gas-phase dissociative ionization e⁻ + Br2 → Br⁺ + Br + 2 e⁻, parent molecule: bromine by CCSD(T)//ωB97X-D3(BJ) => thermodynamic threshold (T = 0 K) 13.51 eV
anatase polymorph of TiO₂ with 1 O-site vacancy and substitution of 2 Ti by Al per 8 formula units, lowest arrangement found, (001) film at +2% biaxial strain, space group P-1, the ideal anatase cell's axes a ≤ b, single domain at 0 K and fixed strain by r²SCAN+rVV10 with PBEsol's Born charges and ε∞ (remark: this method missed its lab check) => mean static dielectric constant ε_0 18.4, out-of-plane ε(0) 17.4, a-axis static dielectric constant 16.4, b-axis static dielectric constant 21.5, c-axis static κ 17.4